{"compound": "low-cristobalite SiO2(101) (single-silanol coverage: 4.9 nm⁻²)", "system": "band of the O-H stretch of hydrogen-bonded OH bonded to Si (the higher in wavenumber of 2 such; one mode per cell) at the reacting site after the step Ge-O-H* + Hf(NMe2)4 → Ge-O-Hf(NMe2)3* + HNMe2 (earlier: GeCl4 binds at O-H and loses Cl as HCl, then H2O replaces the grafted group's Cl with OH, releasing HCl (three times)), cell area 1.6 nm²", "method": "r2SCAN+rVV10", "remark": "the product may have lower forms", "average bond length for the stretching mode [angstrom]": 0.977, "Cartesian harmonic force constant k coupling the two atoms along their bond [eV/Å²]": 42.0, "hydrogen-bonded H···O separation [angstrom]": 1.82}
{"compound": "β-Si3N4(0001) (NH2: 6.0 nm⁻², NH: 6.0 nm⁻²)", "system": "band of the less bonded N-H stretch of hydrogen-bonded NH2 bonded to Hf and Si (one mode per cell) at the reacting site before the step N-HfCl2(NH2)* + NH3 → N-HfCl(NH2)2* + HCl (earlier: HfCl4 binds at N-H and loses Cl as HCl, then NH3 replaces the grafted group's Cl with NH2, releasing HCl), cell area 1.5 nm²", "method": "r2SCAN+rVV10", "average bond length for the stretching mode [angstrom]": 1.015, "Cartesian harmonic force constant k coupling the two atoms along their bond [eV/Å²]": 40.2, "hydrogen-bonded H···N separation [angstrom]": 2.25}
{"compound": "amorphous InGaZnO4 with a surface OH density of 6.9 nm⁻²", "system": "band of the antisymmetric C-H stretch of CH3 bonded to Si (6 modes per cell) at the reacting site after the step O-H* + SiMe3(NMe2) → O-SiMe3* + HNMe2, cell area 1.2 nm²", "method": "rev-vdW-DF2", "remark": "one small patch, and a learned potential made the glass; the product may have lower forms", "average bond length for the stretching mode [angstrom]": 1.104}
{"compound": "Si(111) with a full monolayer of CH3 groups in on-top sites", "system": "band of the Si-C stretch of CH3 bonded to Si (9 modes per cell), cell area 1.2 nm²", "method": "PBEsol", "average bond length for the stretching mode [angstrom]": 1.907}
{"compound": "hydroxylated m-ZrO2(-111) with 4.5 bridging OH/nm²", "system": "band of the Hf-O stretch of O bonded to Hf and Zr (one mode per cell) at the reacting site after the step O-HfCl3* + H2O → O-HfCl2(OH)* + HCl (earlier: HfCl4 binds at O-H and loses Cl as HCl), cell area 1.3 nm²", "method": "rev-vdW-DF2", "remark": "the product may have lower forms", "average bond length for the stretching mode [angstrom]": 1.927}
{"compound": "OH-terminated α-Al2O3(0001) with 15.3 bridging OH nm⁻²", "system": "band of the antisymmetric Ru-C stretch of CH bonded to two C and Ru (2 modes per cell) at the reacting site after the step O-H* + RuCp2 → O-Ru(C5H5)* + CpH, cell area 1.4 nm²", "method": "PBEsol", "remark": "the product may have lower forms", "average bond length for the stretching mode [angstrom]": 2.095}
{"compound": "hydroxylated monoclinic HfO2(001), with 7.6 bridging OH per nm²", "system": "band of the O-H stretch of OH bonded to two Hf (4 modes per cell), 1.1 nm² cell", "method": "HSE06-D3(BJ)", "average bond length for the stretching mode [angstrom]": 0.957}
{"compound": "Ru(0001) + 1/4 ML O (hcp hollows, 2×2)", "system": "band of the symmetric Ru-C stretch of CH3 bonded to three Ru (one mode per cell) at the reacting site after the step AlMe3 → AlMe2* + Me*, cell area 1.0 nm²", "method": "rev-vdW-DF2", "remark": "the product may have lower forms", "average bond length for the stretching mode [angstrom]": 2.329}